Q: What does r2SCAN give for GaLi₁₃Nb₁₄O₂₈ (101̄1) (#147) (remark: perhaps lowered by a distortion)?
A: The surface energy is 1.7 J/m2.

Task: estimate the r2SCAN result for the (0001) surface of CsGa3Th3Te3 (P-31m) (another cut).
Answer: surface energy 0.4 J/m2

Q: What does r2SCAN give for BaLaN₅OW₂ (021) (#8) (remark: may be polar)?
A: The surface energy is 1.5 J/m2.

Task: estimate the r2SCAN+rVV10 result for the (01-12) surface of CsTh2As2P (P3m1).
Answer: surface energy 0.7 J/m2

Task: estimate the r2SCAN result for Re₂Si₃ (103) (#139).
Answer: surface energy 2.0 J/m2

Task: estimate the r2SCAN result for the (21-30) surface of Nb3Mo2Ge3C (P63/mcm).
Answer: surface energy 2.0 J/m2

Task: estimate the r2SCAN+rVV10 result for the (111) surface of CaY2Se4 (I-42d) (remark: perhaps lowered by a distortion).
Answer: surface energy 0.8 J/m2

Task: estimate the r2SCAN+rVV10 result for CaMgTe₂ (101) (#122) (remark: perhaps lowered by a distortion).
Answer: surface energy 0.5 J/m2

Q: What does r2SCAN give for GeOs₅TaTi₃ (221) (#11)?
A: The surface energy is 2.6 J/m2.

Q: What does r2SCAN+rVV10 give for CsS₂Tb (0001) (#194) (another cut) (remark: may be polar)?
A: The surface energy is 1.4 J/m2.

Q: What does r2SCAN give for FeGa₄ (321) (#229)?
A: The surface energy is 1.0 J/m2.

Task: estimate the r2SCAN+rVV10 result for the (010) surface of SnGeTeSe (Pmc21).
Answer: surface energy 0.3 J/m2

Task: estimate the r2SCAN result for N₆Nb₅ (112̄0) (#193).
Answer: surface energy 2.2 J/m2

Q: What does r2SCAN give for the (210) surface of Nb3N (Pnma)?
A: The surface energy is 2.4 J/m2.

Q: What does r2SCAN give for Al₂Ge₂O₇ (111̄) (#15)?
A: The surface energy is 1.2 J/m2.

Task: estimate the r2SCAN result for the (10-11) surface of TiC (P63/mmc).
Answer: surface energy 2.6 J/m2
Experiment gives TiC (Fm-3m) a mean surface energy of 1.19 J/m² (face).

Task: estimate the r2SCAN result for BH₁₀Li₄N₃ (110) (#199).
Answer: surface energy 0.3 J/m2

Q: What does r2SCAN+rVV10 give for the (111) surface of LiNiIn2 (Fm-3m) (no spin)?
A: The surface energy is 1.1 J/m2.

Q: What does r2SCAN give for the (021) surface of CrW2N3 (Cmcm) (remark: perhaps lowered by a distortion)?
A: The surface energy is 2.0 J/m2.

Task: estimate the r2SCAN result for InKTe₂ (110) (#140).
Answer: surface energy 0.2 J/m2

Q: What does r2SCAN give for AlS₃Y (100) (#62)?
A: The surface energy is 0.7 J/m2.

Task: estimate the r2SCAN result for the (010) surface of LiInSiO4 (Pnma).
Answer: surface energy 1.1 J/m2

Q: What does r2SCAN+rVV10 give for AlCrSb₂ (021) (#44)?
A: The surface energy is 0.8 J/m2.

Q: What does r2SCAN give for Co₂MnTa (331) (#225)?
A: The surface energy is 3.0 J/m2.